Compound	Space group	Theory	Result
Lu(OH)2Br	P21/m	r2SCAN+rVV10	hydrostatic bulk modulus 53.4 GPa
copper tin phosphide (Cu₅SnP)	P4/mmm	DFT (r2SCAN)	formation enthalpy -0.01 eV atom⁻¹
lithium barium plutonium oxide (LiBa₄Pu₃O₁₂)	C2/m	DFT (r2SCAN)	formation enthalpy -3.09 eV atom⁻¹
SrCsPS₄	P2₁/m	r2SCAN+rVV10	ΔE(VB1–VB2) 0.10 eV
C₁₅H₁₂Cl₂N₂	P1̄	r2SCAN+rVV10 shifted to the HSE06 gap	refractive index n at 44° from [010] (λ = 589 nm) 1.78; RI at 589 nm (4° from the c axis) 1.84; index of refraction at 39° to the a-axis for a wavelength of 589 nm 1.90
CsFeP2S7	C2	r2SCAN+rVV10	density of states effective mass for electrons 6.1 m₀; NC (300 K) 3.8e+20 cm^-3; energy separation to the next conduction band of the same spin 0.13 eV; hole effective mass 2.9 m₀; mh* (DOS) 2.5 m₀; NV (300 K) 9.6e+19 cm^-3
Ta₂Zr₄Ge₃C₃	C2/c	DFT (r2SCAN)	shortest Ta–C distance 2.18 Å; shortest Zr–C distance 2.31 Å; shortest Ta–Ge distance 2.77 Å
Sc-Ag-Sn compound Sc₂AgSn	P4/mmm	DFT (r2SCAN)	net magnetization 0.00 μB per atom
Zr-Ta-Ir compound ZrTa₂Ir₉	P4/mmm	DFT (r2SCAN)	lightness (L*) 78; redness (a*) -3; b* value -4; C* (CIELAB color) 5
NaAlB14	Imma	DFT (r2SCAN)	formation enthalpy -0.17 eV atom⁻¹
Sc₂Se₂S	C2/m	r2SCAN shifted to the HSE06 gap	RI at 589 nm (10° from the c axis) 3.08; index of refraction at 32° to the a-axis for a wavelength of 589 nm 3.20; nb(589 nm) 3.24
Al₂Ir₂Mn₂TaTi	P4̄m2	DFT (r2SCAN)	atomic volume 13.8 A^3/atom
Zr₈C₄O	P4̄m2	DFT (r2SCAN)	interband ε2 at 0.5 eV 47; interband ε2 at 0.75 eV 34; interband ε2 at 1 eV 28; interband ε2 at 1.25 eV 23; interband ε2 at 1.5 eV 18; interband ε2 at 2 eV 13
Mg-Ag-Ga compound Mg₃Ag₃Ga₂	P6̄2m	DFT (r2SCAN)	bulk resistivity times mean free path along the axis where the product is largest 18.7 ×10⁻¹⁶ Ω m²
ordered Hf₀.₅Ti₁.₅N	P3̄m1	DFT (r2SCAN)	stiffness coefficient c11 381 GPa; stiffness coefficient c12 62.6 GPa; stiffness coefficient c13 90.0 GPa; stiffness coefficient c33 364 GPa; stiffness coefficient c44 47.4 GPa; stiffness coefficient c14 41.6 GPa
yttrium rhodium selenide (Y₄RhSe₃)	Cmmm	DFT (r2SCAN)	bandwidth of hyperbolic dispersion 0.00 eV; mean imaginary part of the interband dielectric function from 800 to 2500 nm 15